{"formula": "FeSe", "sg": "Cmme, #67", "xc": "r²SCAN", "DOS within ~0.4 eV of EF [states/eV per atom]": 0.381, "maximum site-projected spin moment [μB]": 2.673}
{"formula": "NbWCo₄", "sg": "P6̄m2, #187", "xc": "r²SCAN", "a-axis length [Å]": 4.676, "c-axis lattice parameter [Å]": 7.638, "density ρ [g/cc]": 11.77, "avg. NN distance rNN [Å]": 2.455, "shortest center-to-vertex distance in the W coordination polyhedron [Å]": 2.683, "maximum first-shell bond length around tungsten [Å]": 2.895}
{"formula": "Y₂ScNb", "sg": "Pmm2, #25", "xc": "PET-OMat-S (machine-learned potential)", "frequency of the lowest Γ-point optical mode (negative values denote imaginary frequencies) [cm⁻¹]": 70.58}
{"formula": "ordered InP₀.₅Sb₀.₅", "sg": "R3m, #160", "case": "at a pressure of 8 GPa", "xc": "optB88-vdW", "remark": "doubtful", "DOS within ~0.2 eV of EF [states/eV per atom]": 0.045}